A7 Sb (-2.4% biaxial strain parallel to (0001)) was studied in LDA, where its average band velocity magnitude at EF equals 6.922 10⁵ m/s, its elastic strain energy equals 9.854 meV atom⁻¹ and its half-trace of the in-plane stress tensor (compression negative) equals -2.012 GPa.
Within PBE, CdCu2 in I4/mmm (remark: doubtful) is found to have an average band velocity magnitude at EF of 11.20 10⁵ m/s.
Within PBE, HfTiSi2 in Cmmm (remark: doubtful) is found to have an average band velocity magnitude at EF of 3.909 10⁵ m/s.
Within PBEsol, ZrAu in Pm-3m is found to have an average band velocity magnitude at EF of 3.616 10⁵ m/s.
Within LAK, IrAl3 in R-3m (remark: doubtful) is found to have an average band velocity magnitude at EF of 6.859 10⁵ m/s.
Within r²SCAN, HoB2 in P6/mmm (-1% biaxial strain in the (0001) plane) is found to have an average band velocity magnitude at EF of 5.776 10⁵ m/s, a highest spin magnetic moment among all atomic sites of 3.963 μB, an elastic strain energy of 3.115 meV atom⁻¹ and a half-trace of the in-plane stress tensor (compression negative) of -4.138 GPa.
Within PBEsol, Cu3Au-type Ni3Pt (remark: doubtful) is found to have an average band velocity magnitude at EF of 2.438 10⁵ m/s.
LiAs in P63/mmc was studied in PBE, where its average band velocity magnitude at EF equals 5.837 10⁵ m/s.